DFT results

| Crystal | Symmetry | Theory | Remark | E_mix (ref. TiPtSn and TiPtPb, both F-43m) [meV/atom] |
|---|---|---|---|---|
| PbSn3Pt4Ti4 | No. 215 | PBE | doubtful: it includes the strain energy of another functional's geometry | 0.094 |